First-principles data

[DFT-PBEsol] FeCo9 (P-6m2), at 6 GPa: magnetic moment per atom = 1.64 μB/atom
[DFT-PBE] orthorhombic Co3Cu3Sn2 (Pmm2, No. 25), +2.4% strain along [100], no Poisson relaxation: magnetic moment per atom = 0.37 μB/atom